r²SCAN predicts that ordered Mg0.5Hg0.5Si0.5Ge0.5As2 (I-4) has a directionally averaged hole effective mass (harmonic mean) of 0.145 mₑ, a maximum zone-centre vibrational frequency of the computational cell of 379.4 cm-1 and a mixing energy relative to MgHgSi2As4 and MgHgGe2As4 in the I-4 structure of -0.454 meV atom⁻¹.